Simulation summary

α-cristobalite SiO2(101) with 4.9 single silanols per nm², loss peak (mostly the O-H stretch of hydrogen-bonded OH bonded to Si; the higher in wavenumber of 2 such) in the infrared difference spectrum (after less before, reacting groups only, field normal to the surface, 20 cm-1 line width) of the step Zr-O-H* + HfCl4 → Zr-O-HfCl3* + HCl (earlier: ZrCl4 binds at O-H and loses Cl as HCl, then H2O replaces the grafted group's Cl with OH, releasing HCl (three times)), 1.6 nm² cell; r²SCAN+rVV10 (remark: not checked against measurements; the product may have lower forms); infrared intensity lost (per cell, as that of one line of the same height) 350 km/mol